An O atom (neighbours Ga at 1.74 Å (which has 3 O), Zn at 1.95 Å (4 O), Zn at 2.00 Å (4 O); 3.03 Å from the defect) at an O vacancy (charge +2; the missing O was bonded to 1 In, 1 Ga and 1 Zn; nearest metals Zn at 2.2 Å, Ga at 2.5 Å, In at 2.7 Å, Ga at 3.2 Å and In at 3.4 Å) in amorphous InGaZnO4 (cooled at 3 K/ps) was studied in HSE06 ΔSCF on r2SCAN geometries (remark: not checked against measurements; a learned potential made the glass; without the cell's charged background, about 0.2 eV higher per unit of positive charge), where its O 1s BE shift vs. mean O BE of the defect-free film equals 0.50 eV.

amorphous In_2Zn_1O_x was studied in r2SCAN (remark: a learned potential made the glass), where its mean Bader partial charge of indium equals 1.92 e, its mean Bader partial charge of zinc equals 1.29 e and its mean Bader partial charge of oxygen equals -1.28 e.

Within optB88-vdW//rev-vdW-DF2, ring-C6 adsorbed on Al-terminated RuAl(100) (ring-C6: a ring of bare carbon atoms) (remark: the same calculation in rev-vdW-DF2 missed its lab check) is found to have a ΔEf [CH4(g)/H2(g) reference] of 13.00 eV.

the aqueous hydrolysis of the silicon model compound SiH2(SiH3)-SiH3 at the Si-Si bond (pure water, 3 explicit water molecules added, direct reaction, no adduct formed) was studied in r2SCAN-D4/SMD//B3LYP-D4 (remark: this method missed its lab check), where its reactant-complex free energy at 25 °C, referenced to the free reactants equals 18.9 kJ mol⁻¹, its G(TS) − G(separated reactants) at 25 °C for forming Si-O, breaking Si-Si and transferring 4 H equals 124.9 kJ mol⁻¹ and its Gibbs free energy of the product complex relative to the separated reactants at 25 °C equals -37.6 kJ mol⁻¹.